Simulation summary

Task: estimate the transition-state theory on HSE06-D3(BJ)//r2SCAN+rVV10 result for the reaction O-SiCl3* + H2O2 → O-SiCl2(OOH)* + HCl (co-reactant's ligand exchange; following O-H* + SiCl4 → O-SiCl3* + HCl; the grafted Si is bonded to one O of the surface) on α-cristobalite SiO2(101) with 4.9 single silanols per nm² (1.63 nm² cell) (remark: r2SCAN+rVV10 missed its lab check on barriers).
Answer: lg(k/s⁻¹) for passage over the barrier from the adsorbed state at 300 °C 3.2 and lg(k/s⁻¹) for passage over the barrier from the adsorbed state at 400 °C 4.3

Task: estimate the transition-state theory on RPBE//r2SCAN+rVV10 result for the etch step (*Si)2(*SiH)SiF + HF(g) + H2O(g) → (*Si)2SiF2 + *SiH2 + H2O(g) (HF breaking the Si-Si dimer bond, with H2O as the proton's relay) on Si(100)(2×1)-H, one H atop each dimer atom (cell area 1.18 nm²) (remark: r2SCAN+rVV10 missed its lab check on barriers).
Answer: lg(k/s⁻¹) at 25 °C, reactant already adsorbed -11.5